Relaxed structures from a DFT study of Al on Zn's site at the threading screw (c-type) dislocation in ZnO (P63mc)

They can include metastable forms and reference structures, such as a clean host or a free molecule. Learned potentials proposed many of the starting structures, and made any amorphous part.

The defect in the dipole's cell (AlO336Zn335, charge -1), relaxed in r2SCAN:
672
Lattice="17.7143 -19.567 2.6031 20.9673 19.567 -2.603 0 0 10.4225" pbc="T T T"
O 27.652 12.115 -1.485
O 18.046 12.112 -1.391
O 16.451 14.888 -1.363
O 21.239 12.124 -1.259
O 24.452 12.123 -1.292
Zn 14.75 10.254 -1.067
O 22.85 14.945 -1.093
O 19.628 14.957 -1.143
Zn 16.389 7.49 -0.857
Zn 27.7 10.234 -0.909
Zn 16.377 12.99 -0.853
Zn 26.089 7.428 -0.776
Zn 18.003 10.239 -0.791
O 21.241 17.759 -0.821
Zn 19.608 7.44 -0.669
Zn 21.232 10.241 -0.673
Zn 24.469 10.239 -0.713
Zn 26.095 13.037 -0.698
Zn 17.983 4.66 -0.58
Zn 22.853 7.439 -0.642
Zn 19.614 13.048 -0.639
Zn 22.853 13.038 -0.588
Zn 24.487 4.636 -0.536
Zn 21.226 4.657 -0.479
Zn 17.981 15.841 -0.525
Zn 21.234 15.832 -0.39
Zn 19.613 1.886 -0.233
Zn 22.855 1.881 -0.222
O 35.634 1.867 -0.237
O 5.129 4.655 -0.107
Zn 24.408 -0.879 0.13
Zn 1.881 0.901 0.106
Zn 5.12 0.891 0.101
O 32.299 1.861 0.071
O 8.303 4.781 0.086
Zn 14.583 -0.883 0.184
Zn 8.316 0.847 0.192
Zn 37.309 0.898 0.157
O 9.766 2.134 0.172
O 34.032 4.648 0.245
Zn 27.614 -0.847 0.25
Zn 33.974 0.894 0.286
O 9.991 7.468 0.417
Zn 16.336 -3.66 0.52
Zn 26.027 -3.666 0.542
Zn 6.73 3.667 0.502
O 11.453 -4.65 0.62
O 11.645 4.656 0.603
O 11.595 10.276 0.562
O 30.951 -4.619 0.71
Zn 30.825 -1.505 0.737
O 30.803 4.633 0.716
Zn 11.537 1.542 0.751
O 13.211 7.478 0.784
Zn 27.596 -6.578 0.932
Zn 29.13 -3.903 0.939
Zn 13.123 -3.586 0.859
Zn 9.828 3.928 0.926
Zn 8.281 6.584 0.856
O 29.238 7.436 0.921
O 14.801 10.296 0.915
Zn 32.484 3.587 0.961
O 8.282 -4.62 1.094
O 13.442 2.002 1.078
O 14.829 4.705 1.137
O 16.42 7.482 1.122
O 27.632 10.236 1.069
O 16.403 13.092 1.123
Zn 11.563 -6.502 1.247
O 32.74 -1.938 1.207
O 9.959 -1.718 1.207
O 27.615 4.604 1.17
Zn 11.538 6.533 1.216
O 26.027 7.429 1.2
O 18.02 10.276 1.186
Zn 30.858 -6.507 1.318
O 29.258 1.712 1.259
O 19.61 7.437 1.31
O 22.827 7.433 1.338
O 21.224 10.262 1.305
O 24.431 10.263 1.265
O 19.622 13.094 1.34
O 26.042 13.084 1.283
Zn 9.949 -9.329 1.387
O 5.106 -4.622 1.41
O 17.986 4.617 1.4
O 24.442 4.597 1.447
Zn 30.917 6.485 1.358
Zn 13.134 9.347 1.383
O 22.832 13.08 1.389
Zn 9.973 -3.695 1.512
O 21.209 4.616 1.501
Zn 29.302 9.302 1.542
Zn 14.719 12.155 1.549
O 18.009 15.913 1.456
Zn 8.351 -6.517 1.618
O 6.719 -1.814 1.584
O 26.064 1.76 1.637
Zn 29.308 3.691 1.59
O 21.228 15.889 1.588
Zn 32.483 -3.79 1.718
O 3.509 -1.813 1.749
O 35.717 -1.775 1.747
O 16.345 1.774 1.664
O 19.58 1.811 1.748
Zn 13.144 3.832 1.656
Zn 27.69 6.499 1.713
Zn 14.75 6.594 1.654
Zn 16.357 9.36 1.703
O 22.823 1.806 1.761
Zn 26.064 9.299 1.806
Zn 17.982 12.13 1.839
Zn 27.669 12.073 1.754
Zn 16.353 14.919 1.827
Zn 17.965 6.525 1.902
Zn 19.597 9.319 1.892
Zn 22.837 9.314 1.93
Zn 24.458 12.113 1.94
Zn 6.764 -3.745 2.01
Zn 16.328 3.727 1.994
Zn 21.212 6.523 2.009
Zn 24.456 6.506 1.952
Zn 21.217 12.116 1.971
O 17.914 -0.99 2.083
O 21.187 -0.976 2.078
O 24.458 -0.988 2.12
O 1.879 0.982 2.089
O 5.14 0.984 2.089
O 37.291 0.997 2.141
Zn 26.092 3.709 2.055
Zn 19.594 14.917 2.091
Zn 22.843 14.902 2.138
Zn 3.514 -3.739 2.18
O 14.553 -1.046 2.217
O 8.36 1.014 2.192
Zn 19.576 3.738 2.178
Zn 22.829 3.733 2.194
Zn 8.271 -0.925 2.278
Zn 11.069 -0.642 2.255
Zn 30.457 0.698 2.283
Zn 27.622 0.87 2.328
Zn 14.623 0.962 2.287
O 33.938 1.046 2.32
O 19.589 -14.915 2.445
O 19.566 -3.751 2.365
O 22.817 -3.75 2.387
O 27.768 -1.139 2.379
Zn 5.135 -0.958 2.447
Zn 34.013 -0.944 2.363
Zn 21.232 17.687 2.402
O 16.322 -14.918 2.544
O 16.315 -3.753 2.498
O 26.063 -3.766 2.532
Zn 1.901 -0.949 2.5
Zn 37.341 -0.94 2.506
Zn 17.951 0.95 2.455
Zn 21.196 0.955 2.49
Zn 24.44 0.956 2.481
O 6.756 3.759 2.493
O 17.963 -12.133 2.636
O 21.21 -12.12 2.603
O 19.584 -9.327 2.64
O 17.96 -6.53 2.61
O 21.198 -6.528 2.554
O 30.602 -1.159 2.627
O 24.425 -12.075 2.721
O 22.816 -9.308 2.67
O 24.448 -6.537 2.651
O 11.545 1.123 2.694
O 14.718 -12.12 2.826
O 16.349 -9.342 2.759
O 14.721 -6.576 2.816
O 13.075 -3.8 2.847
Zn 16.282 -1.806 2.849
Zn 19.553 -1.828 2.798
Zn 22.802 -1.826 2.821
Zn 3.509 1.828 2.812
O 8.35 6.574 2.833
O 26.073 -9.324 2.858
O 27.685 -6.535 2.91
O 29.251 -3.704 2.918
Zn 6.726 1.827 2.916
Zn 35.672 1.812 2.934
O 9.952 3.855 2.878
Zn 17.975 -15.882 3.023
Zn 21.211 -15.887 2.998
O 13.1 -9.326 3.023
Zn 25.998 -1.848 2.974
O 32.436 3.787 2.95
O 11.469 -12.124 3.135
Zn 17.963 -4.623 3.12
Zn 21.184 -4.624 3.063
Zn 24.401 -4.634 3.15
Zn 5.105 4.634 3.114
Zn 14.74 -15.899 3.202
Zn 19.596 -13.085 3.188
Zn 22.812 -13.082 3.232
Zn 19.589 -7.445 3.228
O 11.49 -6.515 3.227
Al 29.163 -1.943 3.243
Zn 9.822 1.923 3.217
O 11.6 6.505 3.199
Zn 16.368 -13.089 3.296
Zn 17.99 -10.278 3.304
Zn 21.199 -10.264 3.265
Zn 22.798 -7.43 3.255
O 30.909 -6.446 3.306
Zn 14.77 -4.676 3.317
O 30.847 6.499 3.339
Zn 24.4 -10.227 3.384
O 9.881 -9.321 3.365
Zn 16.388 -7.464 3.352
Zn 26.01 -7.448 3.436
Zn 27.56 -4.66 3.446
Zn 13.19 -1.938 3.409
Zn 8.257 4.687 3.392
Zn 34.136 4.664 3.412
O 13.203 9.307 3.362
Zn 13.146 -13.078 3.547
Zn 14.768 -10.264 3.492
O 9.769 -3.842 3.481
Zn 32.565 1.925 3.507
O 29.246 9.304 3.523
O 14.8 12.139 3.526
Zn 27.642 -10.232 3.64
Zn 13.165 -7.458 3.649
O 8.251 -6.553 3.598
O 13.139 3.591 3.624
O 29.131 3.811 3.564
O 14.784 6.469 3.628
Zn 9.926 7.457 3.635
O 32.503 -3.604 3.707
O 27.609 6.536 3.693
O 16.401 9.303 3.68
O 27.634 12.101 3.733
Zn 11.552 -10.273 3.801
Zn 29.242 -7.421 3.753
Zn 11.545 -4.63 3.819
O 26.024 9.314 3.784
Zn 11.538 10.274 3.797
O 18.025 12.117 3.815
O 16.43 14.948 3.8
Zn 30.802 -4.602 3.93
Zn 11.476 4.649 3.856
Zn 30.901 4.613 3.916
O 17.993 6.474 3.881
O 24.421 6.477 3.933
O 19.619 9.294 3.869
O 22.829 9.302 3.909
O 24.444 12.136 3.918
Zn 9.95 -7.465 4.015
O 6.684 -3.651 4
O 11.347 -1.371 3.971
O 30.724 1.307 4.041
O 16.366 3.652 3.972
O 26.017 3.653 4.041
O 21.212 6.484 3.986
Zn 13.121 7.453 4.032
O 21.233 12.122 3.951
Zn 29.305 7.437 4.137
Zn 14.742 10.265 4.145
O 19.627 14.943 4.073
O 22.853 14.948 4.118
O 3.474 -3.678 4.16
O 19.582 3.683 4.156
O 22.802 3.679 4.172
Zn 9.561 -2.145 4.348
O 8.186 -0.79 4.258
O 14.606 0.843 4.285
O 27.495 0.811 4.296
Zn 12.765 1.731 4.346
Zn 14.683 4.619 4.328
Zn 16.343 7.446 4.35
Zn 27.688 10.222 4.311
Zn 16.365 13.043 4.33
Zn 8.278 -4.769 4.377
O 5.073 -0.877 4.426
O 34.07 -0.817 4.389
O 17.925 0.894 4.431
Zn 28.931 2.103 4.412
Zn 27.625 4.739 4.442
Zn 26.046 7.468 4.441
Zn 17.978 10.238 4.411
O 21.258 17.752 4.383
O 1.875 -0.887 4.478
O 37.337 -0.874 4.484
O 21.169 0.898 4.468
O 24.378 0.883 4.458
Zn 19.58 7.44 4.538
Zn 21.215 10.24 4.537
Zn 24.45 10.256 4.5
Zn 26.088 13.048 4.514
Zn 5.111 -4.661 4.636
Zn 32.48 -1.899 4.615
Zn 17.93 4.648 4.633
Zn 22.827 7.447 4.571
Zn 19.602 13.034 4.572
Zn 22.843 13.042 4.624
Zn 21.189 4.661 4.731
Zn 24.434 4.655 4.673
Zn 17.978 15.814 4.694
O 16.34 -1.875 4.837
O 19.577 -1.874 4.779
O 22.82 -1.878 4.801
O 3.538 1.878 4.793
Zn 16.231 1.862 4.793
Zn 21.233 15.827 4.816
Zn 6.689 -1.875 4.907
O 26.061 -1.875 4.949
Zn 35.693 -1.863 4.883
O 6.83 1.866 4.9
Zn 25.988 1.889 4.943
O 35.722 1.891 4.923
O 17.968 -15.808 5.003
O 21.22 -15.815 4.978
O 21.206 -4.651 5.042
Zn 3.489 -1.885 4.986
O 29.213 -1.942 4.999
Zn 19.537 1.884 4.969
Zn 22.78 1.889 4.997
O 24.466 -4.654 5.131
O 17.957 -4.65 5.099
O 10.158 1.887 5.148
O 5.161 4.646 5.096
O 14.714 -15.812 5.18
O 19.6 -13.035 5.166
O 22.837 -13.027 5.212
O 21.216 -10.236 5.244
O 19.591 -7.444 5.206
O 22.835 -7.433 5.233
O 16.35 -13.035 5.274
O 17.985 -10.258 5.282
O 16.378 -7.487 5.328
O 14.786 -4.775 5.297
Zn 17.964 -0.883 5.306
Zn 21.192 -0.891 5.308
Zn 1.911 0.902 5.318
Zn 5.166 0.892 5.317
Zn 17.974 -17.731 5.436
O 24.451 -10.22 5.361
O 26.082 -7.447 5.412
O 27.716 -4.658 5.407
O 13.323 -2.129 5.383
Zn 24.417 -0.879 5.362
Zn 14.771 -0.84 5.4
Zn 8.506 0.886 5.397
Zn 37.359 0.902 5.366
O 8.414 4.657 5.361
O 34.14 4.772 5.393
O 13.112 -13.003 5.523
O 14.732 -10.235 5.47
Zn 27.68 -0.841 5.45
Zn 34.166 0.88 5.525
O 32.676 2.118 5.483
O 27.705 -10.238 5.618
O 13.1 -7.46 5.632
Zn 19.587 -3.674 5.598
Zn 22.818 -3.68 5.616
O 10.004 7.455 5.615
Zn 19.601 -14.939 5.676
O 29.335 -7.437 5.73
Zn 16.357 -3.66 5.71
Zn 6.752 3.664 5.733
Zn 16.373 -14.942 5.78
Zn 21.206 -12.117 5.835
O 11.494 -10.261 5.782
Zn 17.989 -6.479 5.836
Zn 21.203 -6.479 5.788
O 11.445 -4.649 5.816
Zn 26.041 -3.667 5.787
O 11.635 4.653 5.829
O 11.596 10.26 5.776
Zn 17.996 -12.137 5.87
Zn 19.599 -9.3 5.872
Zn 22.806 -9.286 5.909
Zn 24.429 -6.481 5.888
O 30.946 -4.593 5.903
O 30.798 4.639 5.915
Zn 14.784 -12.117 6.046
Zn 24.399 -12.093 5.968
Zn 16.401 -9.335 5.993
O 9.878 -7.466 5.998
Zn 11.554 -1.537 5.964
O 13.2 7.454 6.008
Zn 26.034 -9.302 6.09
Zn 14.809 -6.579 6.068
Zn 27.649 -6.492 6.135
Zn 13.262 -3.923 6.138
Zn 29.239 -3.573 6.115
Zn 30.913 1.527 6.054
Zn 9.964 3.59 6.069
Zn 8.336 6.498 6.051
O 29.232 7.466 6.12
O 14.804 10.266 6.124
Zn 32.619 3.918 6.24
Zn 13.163 -9.33 6.252
O 9.65 -1.996 6.291
O 14.808 4.622 6.301
O 16.405 7.447 6.326
O 27.647 10.28 6.29
O 16.455 13.006 6.308
Zn 11.559 -12.136 6.376
Zn 11.553 -6.527 6.429
O 8.261 -4.697 6.352
O 13.131 1.722 6.415
O 29.01 1.969 6.357
O 27.603 4.684 6.42
O 26.018 7.467 6.419
O 18.03 10.233 6.388
Zn 11.523 6.504 6.453
Zn 30.904 6.517 6.546
O 19.615 7.426 6.517
O 21.231 10.26 6.516
O 24.434 10.279 6.478
O 26.06 13.102 6.493
Zn 9.952 -9.337 6.595
Zn 30.841 -6.461 6.556
O 5.105 -4.61 6.616
O 32.532 -1.748 6.58
O 17.986 4.62 6.616
O 22.829 7.438 6.55
Zn 13.136 9.326 6.591
O 19.638 13.081 6.552
O 22.845 13.085 6.602
Zn 13.116 3.697 6.719
O 21.215 4.615 6.712
O 24.438 4.608 6.653
Zn 14.743 12.13 6.74
O 18.043 15.908 6.683
O 16.373 1.818 6.791
Zn 14.738 6.517 6.826
Zn 29.31 9.328 6.756
O 21.257 15.89 6.795
Zn 8.339 -6.587 6.868
Zn 9.947 -3.826 6.869
Zn 32.449 -3.746 6.882
O 6.749 -1.768 6.88
O 35.774 -1.821 6.876
O 26.071 1.765 6.916
Zn 29.287 3.813 6.939
Zn 16.358 9.327 6.903
O 3.519 -1.807 6.967
O 19.587 1.815 6.952
O 22.828 1.807 6.978
Zn 27.684 6.573 6.956
Zn 26.076 9.34 7.024
Zn 17.965 6.528 7.111
Zn 19.612 9.303 7.104
Zn 22.847 9.318 7.142
Zn 18.021 12.074 7.053
Zn 16.466 14.786 7.084
Zn 6.763 -3.721 7.21
Zn 16.328 3.747 7.216
Zn 21.218 6.52 7.22
Zn 24.459 6.515 7.167
Zn 21.237 12.112 7.184
Zn 24.478 12.13 7.152
O 17.948 -0.978 7.294
O 21.209 -0.975 7.291
O 24.478 -0.988 7.345
O 1.902 0.982 7.301
O 5.174 0.996 7.301
Zn 26.09 3.721 7.263
Zn 19.635 14.904 7.299
Zn 22.872 14.908 7.349
O 17.996 -17.68 7.418
Zn 3.516 -3.735 7.398
O 14.728 -1.007 7.401
O 37.321 0.985 7.355
O 8.535 1.052 7.43
Zn 19.581 3.741 7.384
Zn 22.836 3.735 7.41
O 27.84 -1.051 7.452
Zn 8.471 -0.957 7.502
Zn 12.021 0.648 7.466
Zn 14.82 0.931 7.487
O 34.09 1.01 7.52
O 22.834 -3.753 7.596
O 19.585 -3.746 7.579
Zn 34.263 -0.919 7.619
Zn 31.464 -0.594 7.601
Zn 27.786 0.963 7.553
Zn 21.284 17.683 7.621
O 19.614 -14.913 7.656
O 16.335 -3.751 7.701
Zn 37.369 -0.953 7.715
Zn 1.909 -0.948 7.714
Zn 5.146 -0.944 7.673
Zn 17.959 0.963 7.652
Zn 21.199 0.956 7.701
Zn 24.451 0.955 7.703
O 6.771 3.758 7.712
O 16.358 -14.905 7.76
O 17.983 -12.127 7.848
O 21.23 -12.125 7.815
O 17.973 -6.531 7.816
O 21.21 -6.532 7.766
O 26.086 -3.746 7.765
O 24.467 -12.122 7.943
O 19.597 -9.328 7.851
O 22.835 -9.322 7.886
O 24.455 -6.531 7.866
O 11.544 -1.115 7.907
O 14.758 -12.074 8.025
O 16.368 -9.326 7.97
O 14.743 -6.563 8.045
Zn 19.579 -1.822 8.015
Zn 22.827 -1.83 8.033
O 30.899 1.135 8.022
Zn 3.535 1.834 8.018
O 8.363 6.577 8.026
O 26.075 -9.338 8.065
O 27.688 -6.565 8.108
O 13.138 -3.847 8.09
O 29.329 -3.794 8.095
Zn 16.363 -1.82 8.124
Zn 26.104 -1.8 8.121
Zn 6.807 1.81 8.064
O 10.013 3.804 8.057
Zn 17.999 -15.878 8.237
Zn 21.234 -15.886 8.208
O 13.106 -9.313 8.232
Zn 35.748 1.836 8.203
O 32.496 3.847 8.194
Zn 17.985 -4.626 8.321
Zn 21.202 -4.627 8.273
Zn 5.121 4.623 8.336
Zn 14.766 -15.884 8.393
Zn 19.611 -13.084 8.401
Zn 22.828 -13.093 8.447
O 11.483 -12.106 8.36
Zn 19.6 -7.447 8.439
O 11.49 -6.494 8.413
Zn 24.426 -4.623 8.366
Zn 13.268 -1.916 8.428
O 11.598 6.516 8.434
Zn 16.385 -13.076 8.504
Zn 18.002 -10.275 8.519
Zn 21.211 -10.268 8.478
Zn 22.812 -7.439 8.465
O 30.919 -6.484 8.539
Zn 8.317 4.677 8.529
O 30.844 6.491 8.527
Zn 24.418 -10.263 8.589
O 9.886 -9.291 8.576
Zn 16.41 -7.459 8.579
Zn 26.017 -7.457 8.637
Zn 14.834 -4.678 8.603
Zn 27.629 -4.665 8.587
Zn 29.215 -1.921 8.626
Zn 9.898 1.941 8.621
Zn 32.625 1.932 8.56
O 13.204 9.317 8.572
Zn 14.784 -10.23 8.709
O 13.321 3.845 8.689
Zn 34.198 4.679 8.698
O 29.25 9.291 8.734
O 14.818 12.122 8.726
Zn 13.199 -12.991 8.775
Zn 27.642 -10.251 8.847
O 8.304 -6.458 8.842
O 32.661 -3.86 8.833
O 9.951 -3.582 8.838
O 14.837 6.555 8.807
Zn 13.166 -7.443 8.85
O 29.287 3.585 8.909
O 27.655 6.456 8.931
Zn 9.921 7.453 8.856
O 16.423 9.331 8.885
Zn 11.553 -10.247 9.015
Zn 29.243 -7.432 8.964
Zn 11.544 4.629 9.028
O 26.046 9.289 9
Zn 11.532 10.258 9.004
Zn 11.614 -4.64 9.07
Zn 30.855 -4.601 9.124
O 18.016 6.483 9.093
O 24.444 6.463 9.145
O 19.636 9.292 9.083
O 22.842 9.295 9.12
Zn 9.97 -7.44 9.248
O 6.723 -3.644 9.188
O 31.089 -1.446 9.229
O 11.743 1.38 9.182
O 26.06 3.639 9.241
O 16.407 3.654 9.206
Zn 30.957 4.633 9.165
O 21.233 6.481 9.198
Zn 13.137 7.46 9.223
O 3.506 -3.676 9.376
O 19.62 3.68 9.363
O 22.839 3.677 9.387
Zn 29.319 7.429 9.367
Zn 8.407 -4.61 9.544
O 8.485 -0.835 9.5
O 14.906 0.794 9.468
Zn 6.745 -7.433 9.564
Zn 10.327 -1.724 9.562
O 5.165 -0.886 9.649
O 34.274 -0.809 9.587
O 27.791 0.821 9.553
O 18.024 0.882 9.631
Zn 29.615 1.733 9.623
Zn 13.531 2.149 9.557
Zn 27.737 4.607 9.619
Zn 14.814 4.77 9.585
Zn 32.904 -2.157 9.686
O 1.922 -0.89 9.692
O 37.396 -0.878 9.693
O 21.233 0.896 9.68
O 24.477 0.894 9.679
Zn 5.161 -4.64 9.85
Zn 6.86 -1.854 10.01
O 19.552 -1.872 9.996
O 22.809 -1.876 10.014
O 3.504 1.879 9.999
O 16.259 -1.862 10.108
O 26.051 -1.866 10.119
O 6.746 1.882 10.053
Zn 16.406 1.877 10.114
Zn 26.167 1.851 10.06
O 17.98 -15.81 10.217
O 21.231 -15.81 10.187
Zn 3.555 -1.877 10.189
Zn 35.801 -1.885 10.197
O 24.44 -4.654 10.346
O 17.926 -4.643 10.303
O 21.187 -4.649 10.253
O 14.73 -15.806 10.382
O 19.596 -13.03 10.379
O 22.834 -13.038 10.425
O 19.572 -7.438 10.418
O 22.817 -7.436 10.443
O 12.929 -1.882 10.36
O 16.351 -13.025 10.484
O 17.967 -10.239 10.497
O 21.205 -10.237 10.456
Zn 17.923 -0.887 10.523
Zn 21.178 -0.893 10.518
O 24.432 -10.239 10.565
O 26.037 -7.491 10.616
O 16.335 -7.441 10.554
O 27.611 -4.778 10.569
O 14.674 -4.652 10.573
O 29.031 -2.125 10.583
Zn 18 -17.733 10.652
O 14.727 -10.224 10.686
O 13.129 -13.004 10.751
O 27.695 -10.244 10.83
O 13.083 -7.451 10.829
Zn 19.567 -3.675 10.808
Zn 22.799 -3.679 10.829
Zn 19.612 -14.934 10.888
O 29.318 -7.448 10.949
Zn 16.389 -14.931 10.984
Zn 21.208 -12.118 11.047
O 11.492 -10.256 10.993
Zn 21.19 -6.478 10.998
Zn 17.995 -12.122 11.08
Zn 19.592 -9.296 11.084
Zn 22.8 -9.29 11.115
Zn 17.974 -6.47 11.055
Zn 24.413 -6.483 11.092
Zn 24.405 -12.113 11.167
Zn 16.385 -9.299 11.206
O 9.887 -7.454 11.224
Zn 14.796 -12.099 11.273
Zn 26.012 -9.336 11.301
Zn 14.751 -6.494 11.264
Zn 13.158 -9.312 11.465
Zn 11.555 -12.133 11.577
O 17.959 -17.687 12.633
